First-principles data

Formula, Symmetry, Case, Functional, Remark, Result
MgHgSeTe, R3m, -, BEEF-vdW, -, average volume per atom 32.6 Å³/atom
Ni1 P1 Sn1, #216, -, SOGGA11, -, DOS near E_F (about ±0.2 eV) 0.720 states/eV per atom; average electron speed at the Fermi level 4.760 10⁵ m/s
Pt4 W1, #87, -, HSE06, -, computed energy band gap 0.00 eV
Hg2 Mg4 Se1 Te5, #156, "+1.6% strain along [11-20], no Poisson relaxation", r²SCAN, -, wavenumber of the lowest-lying optical phonon at the Brillouin zone centre (negative if imaginary) 16.10 cm-1
CaPdAuAg, I-4m2, -, PBEsol, -, θ_D^el 244.0 K
Au1 I1 O2 Sr2, #166, -, r²SCAN, -, calculated density 5.914 g/cm³; ⟨d_NN⟩ 2.395 Å; lattice parameter along the a axis 4.127 Å; lattice constant c 30.34 Å; avg. NN distance at the I site (18 neighbors) 3.822 Å
MoCo8, I4/mmm, -, PBEsol+DMFT, -, largest long-lived d-shell local moment in the paramagnetic state 0.470 Bohr magnetons; maximum instantaneous local moment of a d shell 1.763 Bohr magnetons; quasiparticle mass enhancement 1.806
Bi1 Ge1 Te3, #162, -, r2SCAN+rVV10, doubtful: it includes the strain energy of another functional's geometry, formation energy from the elements -0.19 eV per atom
Si1 Ti1 Zr1, #129, -, r²SCAN, -, calculated density 5.254 g/cm³; ⟨d_NN⟩ 2.711 Å; lattice parameter along the a axis 3.795 Å; lattice constant c 7.338 Å; closest interatomic contact involving titanium 2.676 Å
stibnite Sb2S3, Pnma, +1% uniaxial strain along [001], r2SCAN+D3(BJ), -, wavenumber of the lowest-lying optical phonon at the Brillouin zone centre (negative if imaginary) 23.94 cm-1
La1 O6 Sr1 Zr2, #121, lattice parameters set to SrLaTi2O6 values, r2SCAN-L, -, DOS near E_F (about ±0.2 eV) 0.313 states/eV per atom
Br2 H1 Y1, #194, ε_biax = +2.4% in the (0001) plane, PET-MAD-S 1.6+D3(BJ) (machine-learned potential), without LO-TO splitting, maximum zone-center phonon frequency (no LO-TO splitting) 1034 cm-1